Computed values

PET-MAD-S 1.6 (machine-learned potential) gives a neutral Sn vacancy (next to 3 S and 3 Te) in Sn2S2SeTe [P3m1] (24-atom cell, from the pure elements) (remark: doubtful: it includes the strain energy of another functional's geometry) a defect formation energy of 2.18 eV.
r2SCAN predicts that Au substituting for Pt in Cs2PtC2 [P-3m1] (1 in 6) has a largest spin moment on one atom of 0.036 μB.
HSE06@PBE gives a two-dimensional (2D) nanosheet of Pb₂Sn₂S₃O a computed band gap of 2.47 eV.
PBE gives the (110) surface plane of FePt₂Ni [P4/mmm] (7.7 Å thick) a mean distance to the nearest neighbour of 2.619 Å, a distance between the film's outermost nuclei of 5.692 Å and a shortest distance between two atoms of 2.602 Å.